| compound | symmetry | case | functional | result | experiment |
|---|---|---|---|---|---|
| wolframite InTaO4 | P2/c | - | AM05+U | calculated band gap 3.63 eV | - |
| Ti7Nb3Si6 | P-62m | - | optB88-vdW | density of states within about 0.4 eV of the Fermi level 0.859 states/eV per atom | - |
| ZrPtGe2 | Pmn2_1, No. 31 | - | GGA-PBEsol | volume 17.4 Å³/atom | - |
| SnO | Pmn21 | sheet, 1 layer | rev-vdW-DF2 | ionization energy 5.59 eV | SnO (P4/nmm): ionisation energy = 4.65 eV (film, p-type, measured in air, photoelectron spectroscopy in air) |